HSE06 ΔSCF on r2SCAN geometries predicts that Bi$_{Hf}$ in tetragonal HfSiO$_4$ (I4$_1$/amd) (charge -1, atom: O with 1 Si at 1.60 Å, 1 Hf at 2.15 Å and 1 Bi at 2.28 Å, 2.3 Å from the defect) (remark: such values missed their lab check) has an O 1s core-level binding energy shift from the defect-free crystal of -0.76 eV.